Calculated properties

compound & space group & case & theory & remark & result \\
\hline
Ag2HgS4Si & Pmn21 & - & MACE-MPA-0 (machine-learned potential) & without LO-TO splitting & maximum zone-center phonon frequency (no LO-TO splitting) 463 cm^-1 \\
sodium lithium tantalum sulfide Na2LiTaS4 & P-42m & +2% strain along the [100] axis, no transverse cell relaxation & PET-OMat-S+D3(BJ) (machine-learned potential) & - & total energy per atom referenced to zero strain 1.169 meV/atom; σ (uniaxial, tension positive) 0.531 GPa \\